Computed values

Compound & Symmetry & Functional & Result \\
\hline
C12H8O4N2 & P-1 & r²SCAN+rVV10 shifted to the HSE06 gap & refractive index at long wavelengths 1.90; electronic permittivity 3.62; refractive index at 589 nm 2.00; birefringence at long wavelengths 0.710; birefringence at 589 nm 0.875; onset of direct absorption at 1 per μm 3.62 eV \\
Ga$_4$CdBaO$_8$ & Imm2, orthorhombic & r²SCAN shifted to the HSE06 gap & refractive index at long wavelengths 1.83; electronic permittivity 3.36; refractive index at 589 nm 1.87; birefringence at long wavelengths 0.025; birefringence at 589 nm 0.024; Abbe number 33 \\
BeCaPH & P3m1, trigonal & r²SCAN shifted to the HSE06 gap & refractive index at long wavelengths 2.72; electronic permittivity 7.40; refractive index at 589 nm 2.94; birefringence at long wavelengths 0.077; birefringence at 589 nm 0.073; onset of direct absorption at 1 per μm 3.12 eV \\
C$_{15}$H$_8$Cl$_5$NO & P-1, triclinic & r²SCAN+rVV10 shifted to the HSE06 gap & refractive index at long wavelengths 1.82; electronic permittivity 3.33; refractive index at 589 nm 1.88; birefringence at long wavelengths 0.253; birefringence at 589 nm 0.288; Abbe number 21 \\